- a-SiO2 (4.1 OH/nm²), H2 adsorbed on a full inhibitor layer of dichlorodimethylsilane (bound by SiMe2Cl2 + H* → SiC2H6Cl* + HCl; 2.8 per nm²), in-plane cell area 1.45 nm²: transition-state theory on optB88-vdW//r2SCAN+rVV10 (remark: r2SCAN+rVV10 missed its lab check on layers' densities and losses; one patch of a glass that a learned potential made; the slab has a lower form) Arrhenius activation energy of molecular desorption at 250 °C 0.01 eV, log10 of the first-order rate constant for molecular desorption in s⁻¹ at 150 °C 12.4, log10 of the first-order rate constant for molecular desorption in s⁻¹ at 250 °C 12.5, log10 of the first-order rate constant for molecular desorption in s⁻¹ at 350 °C 12.5, log10 of the first-order rate constant for molecular desorption in s⁻¹ at 450 °C 12.5